PtTe2 in P63mc, No. 186; MACE-MPA-0 (machine-learned potential) (remark: doubtful: it includes the strain energy of another functional's geometry); total energy relative to the octahedrally coordinated 1T polytype 18.41 meV per atom